Simulation summary

B at the Σ5 (310)[001] symmetric tilt grain boundary in bcc Mo, 1.27 solute atoms per nm² | PBEsol (remark: the same calculation in r2SCAN missed its lab check) | minimum segregation energy over all sites, relative to the most stable bulk Mo site (negative if bound): -3.42 eV